Simulation summary

r2SCAN+U predicts that ordered Cu₂W₀.₇₅Mo₀.₂₅TcO₆ (#148) has an incompressibility of 226 GPa.

r2SCAN gives Co2GeAs (P-6m2) an incompressibility of 153 GPa.